Simulation summary

Calculations on NH3 adsorbed on the Mo(110) surface precovered with 1.8 × 10^14 CH2CHCHCH2/cm² (1.12 nm² surface supercell) with rev-vdW-DF2 (remark: the layer has a lower arrangement that the search missed) yield a shortest interfacial N–Mo bond, adsorbate N to surface Mo of 2.31 Å and a longest nitrogen-hydrogen bond length in the adsorbate of 1.03 Å.